InGaZnO$_4$ in the amorphous phase, O atom (neighbours Ga at 1.84 Å (which has 4 O), Zn at 1.93 Å (4 O), Zn at 2.05 Å (4 O); 2.95 Å from the defect) at an O vacancy (charge 0; the missing O was bonded to 1 Ga and 3 Zn; nearest metals Zn at 1.7 Å, Zn at 1.8 Å, Ga at 1.8 Å, Zn at 2.6 Å and In at 3.4 Å), spectral broadening 1 eV, measured ZnO peak used as the energy calibration standard / r²SCAN with a full core hole (remark: such values missed their lab check; a learned potential made the glass) / O K-edge onset energy (σ = 0.25 Mb): 532.30 eV / centroid energy of the O K-edge absorption spectrum between 528 and 548 eV: 538.32 eV / O K-edge XAS peak position (1st of 4 peaks): 534.5 eV / energy of the 2nd of 4 peaks in the O K-edge XANES: 536.4 eV / O K-edge absorption peak energy (3rd of 4 peaks): 538.3 eV / X-ray absorption peak energy E$_p$ (O K edge, 4th of 4 peaks): 543.9 eV